Simulation summary

formula	system	functional	remark	shortest edge length of the pseudo-cubic unit cell [Å]	intermediate pseudocubic lattice constant [Å]	longest edge of the pseudocubic cell [Å]
Ga,F-codoped t-ZrO2 (P42/nmc) with 3.12% Ga on the cation sublattice and 1.56% F on the anion sublattice	cell and ions relaxed to zero stress, single Zr31GaO63F SQS cell	HSE06	not checked against measurements	5.074	5.074	5.217
cerium-doped Hf0.5Zr0.5O2 in the polar Pca2_1 phase, Ce on 6.25% of cation sites	epitaxially strained to the (001) plane of the polar phase at -1% biaxial strain, in its own lowest-energy orientation, single Hf15Zr15Ce2O64 SQS	LDA	not checked against measurements	4.974	5.080	5.163
Pca2₁ HfO2 with 3.12% Ca on cation sites, compensated by vacancies on 1.56% of O sites	epitaxially strained to the (001) plane of the polar phase at -3% biaxial strain, in its own lowest-energy orientation, single Hf31CaO63 SQS	PBEsol	not checked against measurements	4.870	5.075	5.292
N-doped tetragonal (P42/nmc) Hf0.5Zr0.5O2 with N on 3.12% of anion sites and charge-compensating O vacancies on 1.56% of O sites	cell and ions relaxed to zero stress, single Hf16Zr16O61N2 SQS cell	LDA	not checked against measurements	5.021	5.025	5.090